Simulation summary

Ni5SnTe2 (space group I4/mmm) by r²SCAN with spin–orbit coupling → magnetic anisotropy constant K -0.036 MJ/m³, magneto-crystalline anisotropy energy E_MCA -0.0076 meV per magnetic atom
ScTaV2O6 (space group R3) by r²SCAN with spin–orbit coupling → magnetic anisotropy constant K 0.036 MJ/m³, magneto-crystalline anisotropy energy E_MCA 0.013 meV per magnetic atom
ScHfMn4 (space group F-43m, cubic) by r²SCAN with spin–orbit coupling → magnetic anisotropy constant K 0.53 MJ/m³, magneto-crystalline anisotropy energy E_MCA 0.079 meV per magnetic atom
SrCr2O4 (space group P2_1/m, monoclinic) by r²SCAN with spin–orbit coupling → magnetic anisotropy constant K 0.065 MJ/m³, magneto-crystalline anisotropy energy E_MCA 0.017 meV per magnetic atom
Na2BaMn(PO4)2 (space group P-3m1, trigonal) by r²SCAN with spin–orbit coupling → magnetic anisotropy constant K 0.0015 MJ/m³, magneto-crystalline anisotropy energy E_MCA 0.0016 meV per magnetic atom
GaVO3 (space group P2_1/m, monoclinic) by r²SCAN with spin–orbit coupling → magnetic anisotropy constant K 0.080 MJ/m³, magneto-crystalline anisotropy energy E_MCA 0.028 meV per magnetic atom
Zr2CrSi2 (space group C2/m, monoclinic) by r²SCAN with spin–orbit coupling → magnetic anisotropy constant K 0.22 MJ/m³, magneto-crystalline anisotropy energy E_MCA 0.12 meV per magnetic atom
NbFeRuPt (space group Pmmm, orthorhombic) by r²SCAN with spin–orbit coupling → magnetic anisotropy constant K 1.10 MJ/m³, magneto-crystalline anisotropy energy E_MCA 0.40 meV per magnetic atom, anisotropy field B_a 5.2 T, magnetic hardness parameter 2.19, theoretical (BH)_max 57 kJ/m³
Sc2CoZn (space group P4/mmm, tetragonal) by r²SCAN with spin–orbit coupling → magnetic anisotropy constant K -0.097 MJ/m³, magneto-crystalline anisotropy energy E_MCA -0.042 meV per magnetic atom
Ni2Pd2Cu (space group Cmmm) by r²SCAN with spin–orbit coupling → magnetic anisotropy constant K 0.92 MJ/m³, magneto-crystalline anisotropy energy E_MCA 0.18 meV per magnetic atom, anisotropy field B_a 6.7 T, magnetic hardness parameter 3.13, theoretical (BH)_max 24 kJ/m³
Mn2Pd9Zn (space group P4/mmm, tetragonal) by r²SCAN with spin–orbit coupling → magnetic anisotropy constant K -0.32 MJ/m³, magneto-crystalline anisotropy energy E_MCA -0.18 meV per magnetic atom
HfMnCo2 (space group P4/mmm, tetragonal) by r²SCAN with spin–orbit coupling → magnetic anisotropy constant K 0.15 MJ/m³, magneto-crystalline anisotropy energy E_MCA 0.017 meV per magnetic atom
VFe6Ge (space group P4/mmm, tetragonal) by r²SCAN with spin–orbit coupling → magnetic anisotropy constant K -0.29 MJ/m³, magneto-crystalline anisotropy energy E_MCA -0.025 meV per magnetic atom
Cu3MnS4 (space group I-42m, tetragonal) by r²SCAN with spin–orbit coupling → magnetic anisotropy constant K 0.030 MJ/m³, magneto-crystalline anisotropy energy E_MCA 0.027 meV per magnetic atom
MnPS (space group Pmn2_1, orthorhombic) by r²SCAN with spin–orbit coupling → magnetic anisotropy constant K 0.28 MJ/m³, magneto-crystalline anisotropy energy E_MCA 0.091 meV per magnetic atom
BaV6S8 (space group R-3, rhombohedral) by r²SCAN with spin–orbit coupling → magnetic anisotropy constant K 0.0081 MJ/m³, magneto-crystalline anisotropy energy E_MCA 0.0024 meV per magnetic atom
Co2Pt (space group I4_1/amd, tetragonal) by r²SCAN with spin–orbit coupling → magnetic anisotropy constant K -6.50 MJ/m³, magneto-crystalline anisotropy energy E_MCA -0.76 meV per magnetic atom
Sc2Mg3Fe2 (space group Cmmm, orthorhombic) by r²SCAN with spin–orbit coupling → magnetic anisotropy constant K 0.38 MJ/m³, magneto-crystalline anisotropy energy E_MCA 0.17 meV per magnetic atom
BaRuVO6 (space group P312) by r²SCAN with spin–orbit coupling → magnetic anisotropy constant K 0.19 MJ/m³, magneto-crystalline anisotropy energy E_MCA 0.16 meV per magnetic atom
TaWNi14 (space group P4/mmm, tetragonal) by r²SCAN with spin–orbit coupling → magnetic anisotropy constant K 0.22 MJ/m³, magneto-crystalline anisotropy energy E_MCA 0.062 meV per magnetic atom, anisotropy field B_a 2.2 T, magnetic hardness parameter 2.05, theoretical (BH)_max 13 kJ/m³
Rh2CuZn (space group P4/mmm, tetragonal) by r²SCAN with spin–orbit coupling → magnetic anisotropy constant K -0.41 MJ/m³, magneto-crystalline anisotropy energy E_MCA -0.067 meV per magnetic atom
CrNiRhIr (space group Pmm2, orthorhombic) by r²SCAN with spin–orbit coupling → magnetic anisotropy constant K 1.60 MJ/m³, magneto-crystalline anisotropy energy E_MCA 0.26 meV per magnetic atom
Ti2MnPt3 (space group P4/mmm) by r²SCAN with spin–orbit coupling → magnetic anisotropy constant K -0.79 MJ/m³, magneto-crystalline anisotropy energy E_MCA -0.45 meV per magnetic atom
Sc5Co2Cu (space group I4/mcm) by r²SCAN with spin–orbit coupling → magnetic anisotropy constant K 0.12 MJ/m³, magneto-crystalline anisotropy energy E_MCA 0.056 meV per magnetic atom